Computed values

Calculations on cavoite (V3CaO7) with r²SCAN+U yield an average QTAIM atomic volume of Ca of 12.0 Å³, an average QTAIM atomic volume of V of 8.0 Å³ and an average QTAIM atomic volume of O of 15.3 Å³.

Calculations on Ir2RuSr6O12 in C2/m with r2SCAN yield an average QTAIM atomic volume of Sr of 16.4 Å³, an average QTAIM atomic volume of Ru of 10.0 Å³, an average QTAIM atomic volume of Ir of 11.5 Å³ and an average QTAIM atomic volume of O of 13.2 Å³.

With r²SCAN+rVV10, we obtain for InAgAs2Se6 in P-31c an average QTAIM atomic volume of Ag of 20.0 Å³, an average QTAIM atomic volume of In of 17.2 Å³, an average QTAIM atomic volume of As of 18.1 Å³ and an average QTAIM atomic volume of Se of 30.3 Å³.

Calculations on VCrMnSe4 in Cm with r2SCAN yield an average QTAIM atomic volume of Mn of 11.6 Å³, an average QTAIM atomic volume of Cr of 11.2 Å³, an average QTAIM atomic volume of V of 11.1 Å³ and an average QTAIM atomic volume of Se of 27.0 Å³.

With r2SCAN, we obtain for TmCo2Si2 in I4/mmm an average QTAIM atomic volume of Tm of 14.1 Å³, an average QTAIM atomic volume of Co of 13.6 Å³ and an average QTAIM atomic volume of Si of 14.5 Å³.

Calculations on Al4Ni5Sc in P4/mmm with r2SCAN yield an average QTAIM atomic volume of Sc of 10.7 Å³, an average QTAIM atomic volume of Ni of 18.0 Å³ and an average QTAIM atomic volume of Al of 5.9 Å³.

With r2SCAN, we obtain for Ti4In5Al in P4/m an average QTAIM atomic volume of Ti of 13.8 Å³, an average QTAIM atomic volume of In of 23.8 Å³ and an average QTAIM atomic volume of Al of 17.5 Å³.

Calculations on Ag3LaCl6 in R-3 with r²SCAN+rVV10 yield an average QTAIM atomic volume of Ag of 19.2 Å³, an average QTAIM atomic volume of La of 20.9 Å³ and an average QTAIM atomic volume of Cl of 29.8 Å³.

Calculations on InSc4SiC2 in P-6m2 with r2SCAN yield an average QTAIM atomic volume of Sc of 10.8 Å³, an average QTAIM atomic volume of In of 33.5 Å³, an average QTAIM atomic volume of Si of 27.9 Å³ and an average QTAIM atomic volume of C of 17.6 Å³.

With r2SCAN, we obtain for EuB3H12 in Fm-3c an average QTAIM atomic volume of Eu of 16.0 Å³, an average QTAIM atomic volume of B of 3.5 Å³ and an average QTAIM atomic volume of H of 9.8 Å³.

Calculations on PbFr2Cl4 in I4/mmm with r²SCAN+rVV10 yield an average QTAIM atomic volume of Fr of 45.6 Å³, an average QTAIM atomic volume of Pb of 22.6 Å³ and an average QTAIM atomic volume of Cl of 36.4 Å³.

With r2SCAN, we obtain for AlZnNb in Imma an average QTAIM atomic volume of Nb of 17.5 Å³, an average QTAIM atomic volume of Zn of 16.8 Å³ and an average QTAIM atomic volume of Al of 11.2 Å³.

With r²SCAN+rVV10, we obtain for Rh3Rb2Se4 in Fmmm an average QTAIM atomic volume of Rb of 26.7 Å³, an average QTAIM atomic volume of Rh of 19.6 Å³ and an average QTAIM atomic volume of Se of 28.6 Å³.

Calculations on GaAg9Mg2 in P4/mmm with r2SCAN yield an average QTAIM atomic volume of Mg of 6.2 Å³, an average QTAIM atomic volume of Ag of 19.9 Å³ and an average QTAIM atomic volume of Ga of 15.8 Å³.

Calculations on dipotassium imidodisulfonate in C2/c with r2SCAN yield an average QTAIM atomic volume of K of 19.4 Å³, an average QTAIM atomic volume of N of 12.7 Å³, an average QTAIM atomic volume of H of 2.7 Å³, an average QTAIM atomic volume of S of 3.9 Å³ and an average QTAIM atomic volume of O of 17.4 Å³.

Calculations on Ni3CaBaGe2 in Pmma with r2SCAN yield an average QTAIM atomic volume of Ba of 27.7 Å³, an average QTAIM atomic volume of Ca of 15.8 Å³, an average QTAIM atomic volume of Ni of 15.8 Å³ and an average QTAIM atomic volume of Ge of 24.6 Å³.

With r2SCAN, we obtain for Pd4Li15 in I-43d an average QTAIM atomic volume of Li of 4.0 Å³ and an average QTAIM atomic volume of Pd of 59.6 Å³.

Calculations on Zn5Cu4Pt in P4/mmm with r2SCAN yield an average QTAIM atomic volume of Pt of 18.4 Å³, an average QTAIM atomic volume of Cu of 12.7 Å³ and an average QTAIM atomic volume of Zn of 11.8 Å³.

Calculations on SnGa4Zn4 in C2/m with r2SCAN yield an average QTAIM atomic volume of Zn of 15.6 Å³, an average QTAIM atomic volume of Ga of 18.1 Å³ and an average QTAIM atomic volume of Sn of 24.3 Å³.

Calculations on IrFeNbMg in F-43m with r2SCAN yield an average QTAIM atomic volume of Mg of 4.9 Å³, an average QTAIM atomic volume of Nb of 14.2 Å³, an average QTAIM atomic volume of Fe of 15.3 Å³ and an average QTAIM atomic volume of Ir of 25.9 Å³.

With r²SCAN+rVV10, we obtain for Pb2BaS3 in Immm an average QTAIM atomic volume of Ba of 26.2 Å³, an average QTAIM atomic volume of Pb of 25.5 Å³ and an average QTAIM atomic volume of S of 30.9 Å³.

Calculations on BaAg in Pm-3m with r2SCAN yield an average QTAIM atomic volume of Ba of 30.2 Å³ and an average QTAIM atomic volume of Ag of 37.8 Å³.

Calculations on ReEr2C2 in Pnma with r2SCAN yield an average QTAIM atomic volume of Er of 15.0 Å³, an average QTAIM atomic volume of Re of 21.9 Å³ and an average QTAIM atomic volume of C of 14.0 Å³.

With r2SCAN, we obtain for Ti6BTe2 in P-62m an average QTAIM atomic volume of Ti of 12.5 Å³, an average QTAIM atomic volume of B of 16.6 Å³ and an average QTAIM atomic volume of Te of 28.9 Å³.

Calculations on PbThAs2O8 in C2/m with r2SCAN yield an average QTAIM atomic volume of Pb of 22.6 Å³, an average QTAIM atomic volume of Th of 18.6 Å³, an average QTAIM atomic volume of As of 8.1 Å³ and an average QTAIM atomic volume of O of 17.1 Å³.

With r²SCAN+rVV10, we obtain for C12H16FNO5 in P21 an average QTAIM atomic volume of C of 8.3 Å³, an average QTAIM atomic volume of H of 5.1 Å³, an average QTAIM atomic volume of O of 14.6 Å³, an average QTAIM atomic volume of N of 14.0 Å³ and an average QTAIM atomic volume of F of 17.6 Å³.

With r²SCAN+rVV10, we obtain for Rb2SiOSe2 in C2/m an average QTAIM atomic volume of Rb of 29.9 Å³, an average QTAIM atomic volume of Si of 5.6 Å³, an average QTAIM atomic volume of O of 20.7 Å³ and an average QTAIM atomic volume of Se of 44.6 Å³.

With r2SCAN, we obtain for Pt3ScY2Si4 in P-4m2 an average QTAIM atomic volume of Y of 15.4 Å³, an average QTAIM atomic volume of Sc of 10.6 Å³, an average QTAIM atomic volume of Pt of 26.0 Å³ and an average QTAIM atomic volume of Si of 15.2 Å³.

With r2SCAN, we obtain for ZnRh2Se4 in Fd-3m an average QTAIM atomic volume of Zn of 15.9 Å³, an average QTAIM atomic volume of Rh of 15.3 Å³ and an average QTAIM atomic volume of Se of 24.1 Å³.

Calculations on AgHgSeCl in Pbam with r²SCAN+rVV10 yield an average QTAIM atomic volume of Ag of 22.3 Å³, an average QTAIM atomic volume of Hg of 24.6 Å³, an average QTAIM atomic volume of Se of 26.3 Å³ and an average QTAIM atomic volume of Cl of 29.3 Å³.

With r²SCAN+U, we obtain for BaSr7Mn2Ti6O24 in Amm2 an average QTAIM atomic volume of Ba of 19.6 Å³, an average QTAIM atomic volume of Sr of 15.3 Å³, an average QTAIM atomic volume of Mn of 6.7 Å³, an average QTAIM atomic volume of Ti of 6.6 Å³ and an average QTAIM atomic volume of O of 12.2 Å³.

Calculations on P in Imma with r2SCAN yield an average QTAIM atomic volume of P of 16.0 Å³.